DFT results

Task: estimate the r2SCAN-L result for V2Au3 (I4/mmm) (on the lattice of Nb2Au3).
Answer: density of states within about 0.2 eV of the Fermi level 1.161 states/eV per atom

Task: estimate the SOGGA result for B2Co3Pt (Fmm2) (constrained to the NiCo3B2 lattice).
Answer: density of states within about 0.2 eV of the Fermi level 1.064 states/eV per atom, spin polarisation near the Fermi level -49.96 % and largest spin moment on one atom 0.726 μB

Task: estimate the r2SCAN result for NbS (I4_1md).
Answer: density of states within about 0.2 eV of the Fermi level 0.545 states/eV per atom, mean Fermi velocity 4.727 10⁵ m/s, shear modulus (Hill average) 102.0 GPa, Young's modulus (Hill average) 259.5 GPa, elastic constant C11 332.1 GPa and elastic constant C12 135.4 GPa

Q: What does MS2 give for HfN4W3 (C2/m)?
A: The density of states within about 0.2 eV of the Fermi level is 0.382 states/eV per atom.

Q: What does PBEsol+SOC give for AgAl5Co4 (P4/mmm) (remark: doubtful)?
A: The density of states within about 0.2 eV of the Fermi level is 0.507 states/eV per atom.

Q: What does HSE06 give for HfSe2SnTe2 (C2/m)?
A: The density of states within about 0.2 eV of the Fermi level is 0.330 states/eV per atom.

Task: estimate the WC result for AgBiCa (P4/nmm).
Answer: density of states within about 0.2 eV of the Fermi level 0.110 states/eV per atom

Task: estimate the optB88-vdW result for AgCoW2 (Pmm2).
Answer: density of states within about 0.2 eV of the Fermi level 0.821 states/eV per atom and mean Fermi velocity 3.297 10⁵ m/s

Task: estimate the LDA result for FeIr6Cu (P4/mmm) (on the lattice of FePt6Cu).
Answer: density of states within about 0.2 eV of the Fermi level 1.282 states/eV per atom and largest spin moment on one atom 0.000 μB

Q: What does r2SCAN give for AlFe6Ge (P-6m2) (AFM stacking of FM (0001) layers)?
A: The density of states within about 0.2 eV of the Fermi level is 0.887 states/eV per atom, the spin polarisation near the Fermi level is 0.91 %, the largest spin moment on one atom is 2.612 μB and the energy relative to the ferromagnetic start is 222.8 meV per Fe atom.

Task: estimate the vdW-DF2 result for CuIn2Ni2Pd (P3m1).
Answer: density of states within about 0.2 eV of the Fermi level 0.499 states/eV per atom

Task: estimate the HSE06 result for AsCaNPb2 (P4/mmm).
Answer: density of states within about 0.2 eV of the Fermi level 0.212 states/eV per atom